compound  system  method  remark  core-level O 1s binding energy (from the vacuum level of the adsorbate-free surface, calibrated to one measured line) [eV]  core-level O 1s binding-energy shift (relative to the substrate's own line) [eV]  initial-state part of the O 1s shift (relative to the substrate's own line) [eV]  final-state (screening) part of the O 1s shift (relative to the substrate's own line) [eV]
hydroxylated α-Al2O3(0001), with 15.3 bridging OH per nm²  O atom (in a molecule with no bond to the surface; bonded to P; accepting 2 H bonds from O) of intact adsorbed BuPO3H2, coverage 0.73 per nm²  r2SCAN ΔSCF on r2SCAN+rVV10 geometries  its lab check passed, but had no case like this  535.22  0.98  0.59  0.39